Calculated properties

Ge/Si1−xGex (x = 0.6875) heterojunction, strained to Si (001); HSE06 with spin–orbit coupling; CBO (Si0.3125Ge0.6875 relative to Ge): -0.145 eV; VBO (Ge relative to Si0.3125Ge0.6875): 0.341 eV; computed bandgap of Ge: 0.455 eV; computed bandgap of Si0.3125Ge0.6875: 0.651 eV